First-principles data

[r2SCAN meta-GGA] LiCuGa2Se4 in #121, +1% [100] uniaxial strain, lateral dimensions fixed: strain energy = 0.540 meV/atom, σ (uniaxial, tension positive) = 0.768 GPa
[DFT (PBEsol)] HfS in #109, -1% (001) biaxial strain: strain energy = 3.504 meV/atom, mean in-plane normal stress in the tension-positive convention = -3.417 GPa
[DFT-LDA] Cu2Ga2Se3Te in C2, +1.2% shear strain between [100] and [010]: strain energy = 0.433 meV/atom, shear stress = 0.517 GPa
[DFT (PBEsol)] Al3PSb2 in #44, under biaxial strain of +4.5% in the (001) plane, other dimensions fixed: strain energy = 41.41 meV/atom, mean in-plane normal stress in the tension-positive convention = 5.195 GPa
[vdW-DF-cx] Cu2ZnSiS2Te2 in #5, +1.5% (001) biaxial strain: strain energy = 2.946 meV/atom, mean in-plane normal stress in the tension-positive convention = 1.359 GPa
[DFT (PBEsol)] In2GaAlN4 in #111, -3% (001) biaxial strain: strain energy = 15.76 meV/atom, mean in-plane normal stress in the tension-positive convention = -6.484 GPa
[DFT (PBEsol)] MgCd5S6 in #8, -3.6% (010) biaxial strain: strain energy = 16.93 meV/atom, mean in-plane normal stress in the tension-positive convention = -3.023 GPa
[r2SCAN meta-GGA] Pb5S3Se2 in R-3m, -1.5% uniaxial strain along [0001]: strain energy = 0.984 meV/atom, σ (uniaxial, tension positive) = -0.755 GPa
[PET-OMat-S (machine-learned potential)] SnGeSi4 in #119, -2.25% (001) biaxial strain: strain energy = 9.626 meV/atom, mean in-plane normal stress in the tension-positive convention = -3.018 GPa
[MACE-MPA-0 (machine-learned potential)] ZnS in #156, [0001], [1-100] shear strain component = +5.4%: strain energy = 4.865 meV/atom, shear stress = 1.431 GPa
[MACE-MPA-0 (machine-learned potential)] Lu3ScB8 in P6/mmm, +1% biaxial strain in the (11-20) plane: strain energy = 3.066 meV/atom, mean in-plane normal stress in the tension-positive convention = 4.422 GPa
[PET-OMat-S+D3(BJ) (machine-learned potential)] emplectite CuBiS2, -2.4% uniaxial strain parallel to [001]: strain energy = 2.179 meV/atom, σ (uniaxial, tension positive) = -1.373 GPa